Computed values

Compound, Symmetry, Case, Method, Remark, Formation enthalpy [eV per atom], measured
Ce2Ag2O2TeS, Imma, -, r2SCAN, -, -2.1, -
YAgCuGa, No. 216, -, HSE06, doubtful: it includes the strain energy of another functional's geometry, -0.3, -
MnAl, Imma, spins ferromagnetic, AM05, doubtful: it includes the strain energy of another functional's geometry, -0.2, "MnAl (phase not stated): formation enthalpy = -43.4 kJ/mol, or -0.225 eV/atom"
Sn3InN, Pm-3m, -, MS2, doubtful: it includes the strain energy of another functional's geometry, 0.4, -
LaFCl2, No. 160, -, SCAN+rVV10, -, -3.4, -
InGeP, No. 156, -, PBEsol, -, -0.1, -
In4Bi, No. 164, -, PET-MAD-S 1.6 (machine-learned potential), -, 0.1, -
Cd8Ge, No. 139, -, r2SCAN, -, 0.1, -
TaNbPt8, No. 65, -, HSE06, -, -0.4, -
InBi3STe5, Cm, -, LDA, doubtful: it includes the strain energy of another functional's geometry, -0.2, -
La4GeP2Se, No. 2, -, r2SCAN, -, -1.8, -
Li4FeN2, No. 71, -, SOGGA, doubtful: it includes the strain energy of another functional's geometry, -0.3, -
Bi6Se4S2Te3, No. 2, -, rev-vdW-DF2, -, -0.3, -
Pb2ZnSSe2, Cmc21, -, PET-MAD-S 1.6 (machine-learned potential), -, -0.7, -
Fe3In2, No. 166, -, MACE-MPA-0 (machine-learned potential), -, 0.1, -
CuZnGaSe3, No. 9, -, r2SCAN, -, -0.7, -
La2Ru3CoIn4, P-4m2, -, optB88-vdW, doubtful: it includes the strain energy of another functional's geometry, 0.0, -
Ga5AlN3As3, No. 156, -, HSE06, doubtful: it includes the strain energy of another functional's geometry, -0.3, -
Fe6CoPt2Rh, No. 99, -, PBEsol, -, -0.1, -
Ni2CoAl5, No. 44, -, BEEF-vdW, -, -0.4, -
Mn8Te3Se5, No. 8, -, HSE06, not the ground state; doubtful: it includes the strain energy of another functional's geometry, -0.4, -
CeNiPb, No. 194, -, PET-OMat-S (machine-learned potential), -, -0.3, -
Sn5Se7, No. 164, -, rev-vdW-DF2, -, -0.4, -
Hf3NbN4, No. 69, -, PET-OMat-S (machine-learned potential), -, -1.6, -
Ba2SrCaSe3S, C2/m, C2/m order with 50% unlike pairs, HSE06, -, -2.2, -
B3N, No. 65, -, rev-vdW-DF2, -, 0.5, -
Lu2PBi, No. 129, -, r2SCAN, -, -1.0, -
Ba2SbSiAs, No. 11, -, HSE06, doubtful: it includes the strain energy of another functional's geometry, -0.9, -
La2PtP2, No. 194, -, PBEsol, -, -1.5, -
LiLuNiSi, F-43m, -, LDA, -, -0.6, -
Ta5Ag3, No. 12, -, LAK, doubtful: it includes the strain energy of another functional's geometry, 0.6, -
NbIrCuAl5, No. 156, -, r2SCAN, -, -0.4, -